cubic BaPtGa intermetallic [P2_13, no. 198], (110)-oriented surface, outermost layer Ba, subsurface BaPtGa by r2SCAN → work function 2.16 eV
MoO3 [Cmcm] by r2SCAN+rVV10 → E_exf 23.3 meV/Å², energy cost per atom of exfoliating a layer 41 meV atom⁻¹, monolayer ionization energy 8.36 eV, 1L electron affinity 8.01 eV
orthorhombic strontium thiogallate (023) surface [Cccm, no. 66], outermost layer half a layer of Ga2S2, subsurface S by r2SCAN → height of occupied surface states above the valence-band maximum (VBM) 0.78 eV, average surface stress (f_xx + f_yy)/2 (positive in tension) 0.4 N/m
monoclinic C2H3BF4LiN [P2_1/c, no. 14] by HSE06 → computed monolayer band gap 8.67 eV
6H-perovskite MgBa3Sb2O9, nickel replacing magnesium (Ni_Mg), in the growth that favours it most by r2SCAN with HSE06 band edges → formation energy ΔE_f with the Fermi level at the center of the bandgap 0.08 eV
CuHg2AlS4 [I-4], Li on Hg's site, site 2c at 0 0.5 0.25, in the growth that favours it most by r2SCAN with HSE06 band edges → formation energy ΔE_f with the Fermi level at the center of the bandgap 0.22 eV
orthorhombic magnesium selenite [Pnma, no. 62], scandium replacing magnesium (Sc_Mg), in the growth that favours it most by r2SCAN with HSE06 band edges → formation energy ΔE_f with the Fermi level at the center of the bandgap 1.54 eV
Ta2RuPtSn2 [I-42d], Ru vacancy, in the growth that favours it most by r2SCAN with HSE06 band edges (remark: further charges may be stable) → formation energy ΔE_f with the Fermi level at the center of the bandgap 2.82 eV
triclinic C16H26Cu2N4O12 (010) surface [P-1, no. 2], outermost layer H (out of H2O), subsurface half a layer of H, C, HO (out of H2O) and H, from the bulk band edges by HSE06 → ionisation energy 6.28 eV
monoclinic strontium gallate (100) surface [P2_1/c, no. 14], outermost layer O, subsurface O and Ga by r2SCAN → computed surface electronic gap 2.23 eV
theta-alumina, silicon replacing aluminum complexed with gallium replacing aluminum (Si_Al–Ga_Al) by r2SCAN → association energy (positive if bound) for (Ga_Al-Si_Al)⁺¹ from Ga_Al⁰ + Si_Al⁺¹ 0.03 eV, association energy (positive if bound) for (Ga_Al-Si_Al)⁻¹ from Ga_Al⁰ + Si_Al⁻¹ 0.90 eV
Ag2CdSnSe2S2 [Fmm2], F on S's site by HSE06 → (+1/0) defect level above the top of the valence band 0.89 eV, (+1/0) defect level below the bottom of the conduction band 0.01 eV
tetragonal Sc2Sr3O5Te (102) surface [P4/mmm, no. 123], outermost layer half a layer of Sr, subsurface O, from the bulk band edges by HSE06 → ionisation energy 3.58 eV
orthorhombic BiSbS3 (101) surface [Pnma, no. 62], outermost layer S, subsurface S by r2SCAN+rVV10 → change in distance of the outermost S atoms from the slab midplane on relaxation -0.88 Å
Er2Ge2O7 [P41212], O vacancy, site 8b at 0.03 0.08 0.87, in the growth that favours it most by r2SCAN with HSE06 band edges (remark: further charges may be stable) → formation energy (charge +2, Fermi level at VBM) -4.56 eV, formation energy (charge +1, Fermi level at VBM) -1.54 eV, formation energy (charge 0, Fermi level at VBM) 0.96 eV
alpha-hafnium molybdate, antisite molybdenum on the hafnium sublattice (Mo_Hf), site 2b at 0 0 0 by r2SCAN+rVV10 with HSE06 band edges → (+2/+1) defect level above the top of the valence band 2.30 eV, (+2/+1) defect level below the bottom of the conduction band 2.36 eV, (+1/0) defect level above the top of the valence band 2.84 eV, (+1/0) defect level below the bottom of the conduction band 1.82 eV, (0/-1) defect level above the top of the valence band 3.57 eV, (0/-1) defect level below the bottom of the conduction band 1.10 eV